{"formula": "RbRhSe2", "sg": "R-3m", "xc": "MN15", "calculated E_g (direct) [eV]": 3.300}